Computed values

| compound | space group | theory | result |
|---|---|---|---|
| Ba5 Mg1 Mo2 O15 Sc2 | P63/mmc | HSE | net spin moment 0.0 μ_B/atom |
| GaCr2RhO6 | C2/c | HSE | computed min. direct gap 3.31 eV; E_hull (compound itself excluded from the hull) 33 meV per atom |
| Ta2Mn2SiP | Pmc21 | r2SCAN+rVV10 | maximum on-site magnetic moment 2.29 Bohr magnetons; μ_0M 0.00 T; absolute spin polarisation at the Fermi level 0.00 %; E(lowest non-FM order) − E(FM) -42 meV per magnetic atom |
| Al1 As1 Ge2 | Pmm2 | r2SCAN+rVV10 | cell volume per atom 23 Å³ per atom |